First-principles data

DD-PBE0 on HSE06 geometries run on bixbyite indium sesquioxide, Mg_In, charge 0, spin 1/2, on the In site with 6 O at a mean 2.19 Å, about C2 symmetry, nucleus: In with 5 O at 2.12 to 2.21 Å, 2.51 Å from the atom with the most spin, mean of 2 alike (remark: a lower, rearranged state exists; the isotropic part lacks core polarization) finished: Fermi contact hyperfine parameter a of ¹¹⁵In = -138 MHz, anisotropic ¹¹⁵In hyperfine interaction constant b (A∥ = a + 2b) = 2.12 MHz